Simulation summary

## Mg2CdHgZnS5 (Cm, No. 8)
DFT (PBEsol) results
remark: doubtful
directionally averaged hole effective mass (harmonic mean): 0.449 m_e

## ZnCd5S4Te2 (P1, No. 1)
PET-MAD-S 1.6 (machine-learned potential) results
remark: without LO-TO splitting
highest phonon wavenumber at q = 0 (without LO–TO splitting): 288 1/cm